DFT results

| crystal | symmetry | system | functional | result | experimental value |
|---|---|---|---|---|---|
| WC-type niobium mononitride (112̄0) surface | P6̄m2 | d_slab = 7.3 Å | SevenNet-l3i5 (machine-learned potential) | E_surf 2.82 J/m^2 | - |
| ScAl₅N₆ (010) surface | C2/m | d_slab = 8.8 Å | r²SCAN | mean nearest-neighbour (NN) spacing 1.946 Å; film thickness t from the outermost nuclear positions 7.354 Å; minimum nearest-neighbour distance 1.929 Å | - |
| NbWTa₂S₆Se₂ | Pm | - | PBE+D3(BJ) | W–neighbour distance averaged over the 6 closest atoms 2.430 Å; Nb–neighbour distance averaged over the 6 closest atoms 2.520 Å | - |
| WMoSi4 | C2/m | (110) surface, 11.8 Å film | AM05 | work function Φ 4.88 eV | - |
| gamma-InSe | R3m | sheet, 2 layers | HSE06@PBE | computed Eg (direct) 1.736 eV | bulk InSe (rhombohedral, R3m): smallest direct gap = 1.35 eV |
| Si₂N₂O (disilicon dinitride oxide) | Cmc2₁ | Sb_Si, 1 out of 12 | WC | total spin magnetic moment of the cell 1 μB; largest local magnetic moment (spin contribution) 0.311 μB | - |
| H₂NiO₂ | P3̄m1 | isolated sheet, 3 monolayers | r2SCAN+rVV10 | geometric thickness (center to center of the outermost atoms) 12.88 Å; average spacing between neighboring layers 4.465 Å | - |
| MnFeCoSi | F-43m | neutral Mn-on-Co antisite, 32-atom cell | LDA | mean radial shift ⟨Δr⟩ of the defect's first neighbours (negative if inward) 0.004 Å; largest displacement of a host atom 0.018 Å | - |